rock-salt scandium phosphide [Fm-3m] / LDA / density of states within about 0.2 eV of the Fermi level 0.135 states/eV per atom
HfNbMo [Imma] / PBEsol / lowest optical phonon at the zone centre (negative if imaginary) 126.1 cm⁻¹ / electron-phonon coupling constant λ 0.368 / electrons' mean free path at 300 K 5.960 nm
BeZnGe2N4 [I-4] / PET-OMat-S (machine-learned potential) / elastic constant C44 154.4 GPa / Poisson's ratio (Hill average) 0.229 / longitudinal speed of sound in a polycrystal 7.736 km/s / transverse speed of sound in a polycrystal 4.587 km/s / elastic Debye temperature 690.1 K
CaZnSn [P6_3/mmc], fixed BaZnSn cell / PBEsol / resistivity times mean free path, ρλ (along c) 59.26 10⁻¹⁶ Ω m²